Simulation summary

When a (131) slab of Y4O3N2 in Cmcm is calculated with r²SCAN, the surface energy σ is 1.2 J m-2.
We ran r²SCAN+rVV10 on Sc2BiO in P4/nmm and found that its B0 is 98 GPa.
We ran HSE on PbZn2GeO6 in R3 and found that its calculated energy gap is 2.4 eV.
We ran r²SCAN on NiIn3 in Cmcm and found that its magnetic moment per atom is 0.0 μB/atom.
When Zn8Ta7O24(NSO3) in Pm is calculated with r²SCANh, the ΔEf is -2.3 eV/atom.
We ran r²SCAN on BeS in P42/mnm and found that its mass per unit volume is 2.25 g/cc and its cohesive energy (E_coh) is 4.53 eV/atom. Measurements on BeS (F-43m) find a cohesive energy of 199.7 kcal/mol. Measurements on BeS (ZnS type, F-43m) find a density of 2.36 g/cm³.
When the (211) surface of BaGeAs2O6 in Pa-3 is calculated with r²SCAN (remark: perhaps lowered by a distortion), the surface energy σ is 0.4 J m-2.
When H(i) in NbMo4B5 in I41/a is calculated with r²SCAN, the binding energy of a single interstitial H atom is -1.13 eV, the volume occupied by a single inserted H atom is 2.7 Å^3 and the Δμ_tot of the cell upon incorporation of a single H atom is 0.00 Bohr magnetons.
We ran r²SCAN on Ba4Ta2O9 in P321 and found that its magnetic moment per atom is 0.0 μB/atom.
We ran r²SCAN on Cs2TiO3 in Cmcm and found that its rigidity modulus is 23 GPa and its Young's modulus E is 61 GPa.
We ran the study of a defect (r²SCAN, against HSE06's band edges) on Li(Mg) in Mg3ZnO4 in Pm-3m and found that its mid-gap defect formation energy in the most favourable chemical-potential limit is -0.62 eV.
When P(S) in MgZn3S4 in P-43m is calculated with r²SCAN+rVV10, against HSE06's band edges, the defect donor level below the conduction band edge is 3.26 eV, the acceptor transition level relative to the valence band maximum is 1.38 eV, the trap depth of the deepest defect level, relative to the nearest band edge is 1.38 eV, the acceptor PL peak energy is 1.86 eV and the defect capture barrier Eb (classical) is 2.28 eV.